1. NaAgSnTe2 (Pnma): r2SCAN+rVV10 ρ 5.96 g/cc, energy relative to competing phases 14 meV per atom, E$_{coh}$ per atom 3.02 eV per atom
2. La$_2$Ni$_2$Br (#187): r²SCAN ρ 6.43 g/cc, energy relative to competing phases -46 meV per atom, E$_{coh}$ per atom 4.59 eV per atom, Fermi-level density of states 0.89 per eV per atom
3. Tl$_2$CdO$_2$ (#164): r²SCAN ρ 9.62 g/cc, energy relative to competing phases 9 meV per atom, E$_{coh}$ per atom 3.08 eV per atom
4. Sn$_2$Nb$_2$O$_7$ (#5): r²SCAN ρ 5.69 g/cc, E$_{coh}$ per atom 5.86 eV per atom
5. MgSn$_2$Se$_5$ (#13): r2SCAN+rVV10 ρ 5.34 g/cc, energy relative to competing phases 35 meV per atom, E$_{coh}$ per atom 3.43 eV per atom
6. Y$_2$Si$_2$O$_7$ (yttrium pyrosilicate) (#12): r2SCAN+rVV10 ρ 4.08 g/cc, energy relative to competing phases 69 meV per atom, E$_{coh}$ per atom 6.96 eV per atom [measured: Y2Si2O7 (β, C2/m): density = 4.02 g/cm³ (theoretical (X-ray) density)]
7. WSi$_2$ (tungsten disilicide) (#70): r²SCAN ρ 9.95 g/cc, energy relative to competing phases 133 meV per atom, E$_{coh}$ per atom 5.95 eV per atom, Fermi-level density of states 0.23 per eV per atom [measured: WSi2 (C11b, I4/mmm): density = 9870 kg/m³]
8. antifluorite disodium oxide: r²SCAN ρ 2.50 g/cc, energy relative to competing phases -391 meV per atom, E$_{coh}$ per atom 3.03 eV per atom [measured: density = 2.39 g/cm³ (fluorite, X-ray), cohesive energy = 210 kcal/mol (298 K)]